Simulation summary

Task: estimate the r2SCAN result for the (0 1 0) facet of TaAlB (Cmcm, orthorhombic).
Answer: vacuum work function 3.10 eV

Q: What does r2SCAN give for the (0 1 5) facet of HfTa2B4 (Immm, orthorhombic)?
A: The vacuum work function is 4.53 eV.

Task: estimate the r2SCAN result for the (10-17) facet of Ca2Al3Si (R-3m, rhombohedral).
Answer: vacuum work function 3.21 eV

Task: estimate the r2SCAN result for the (0 1 2) facet of Y4Ni2Zn3 (P2/m, monoclinic) (no spin).
Answer: vacuum work function 3.40 eV

Task: estimate the r2SCAN result for the (102) surface of Cu3AsTe4 (I-42m).
Answer: vacuum work function 5.13 eV

Task: estimate the r2SCAN result for the (2 0 -1) facet of Na2AuBi2 (C2/m, monoclinic).
Answer: vacuum work function 3.38 eV

Q: What does r2SCAN give for the (0 1 1) facet of Gd3Pd4Zn4 (Immm, orthorhombic)?
A: The vacuum work function is 3.36 eV.

Task: estimate the r2SCAN result for the (10-11) surface of Ti2MnFe3 (P63/mmc).
Answer: vacuum work function 3.51 eV

Task: estimate the r2SCAN result for the (1 0 0) facet of C15 CaAl2.
Answer: vacuum work function 3.29 eV

Task: estimate the r2SCAN result for the (101) surface of HfCoGe (Pnma).
Answer: vacuum work function 3.74 eV

Q: What does r2SCAN give for the (1 0 2) facet of Pd4InSi (Pnma, orthorhombic)?
A: The vacuum work function is 4.35 eV.

Q: What does r2SCAN give for the (1 0 0) facet of β-Mo2N?
A: The vacuum work function is 3.96 eV.
Experiment gives Mo2N (phase not stated) a work function of 5.33 eV.

Q: What does r2SCAN give for the (0 0 1) facet of ThB2C2 (P4/mbm, tetragonal)?
A: The vacuum work function is 3.01 eV.

Q: What does r2SCAN give for the (1 0 0) facet of cubic Laves phase ThMg2?
A: The vacuum work function is 3.39 eV.

Task: estimate the r2SCAN+rVV10 result for the (0001) surface of CaB2C6 (P6/mmm).
Answer: vacuum work function 2.60 eV

Q: What does r2SCAN give for the (1 1 2) facet of NaFe2GeN (Cmcm, orthorhombic)?
A: The vacuum work function is 4.02 eV.